Crystal & Symmetry & System & Functional & Fault-induced potential step ΔV (electron potential energy), crossing towards the cation face [eV] \\
\hline
SiC & P63mc & single Shockley stacking fault (2,4) on (0001), 6H polytype, Zhdanov numbers counted towards the Si face & HSE06 on r2SCAN geometries & 0.000 \\